Formula	Symmetry	Case	Functional	Median optical transition energy [eV]	Strain energy per atom [meV atom⁻¹]	Uniaxial stress (+ tensile, − compressive) [GPa]
KNbO3	Pm-3m	+1% uniaxial strain along [001], other dimensions held	PBEsol	4.996	1.457	3.942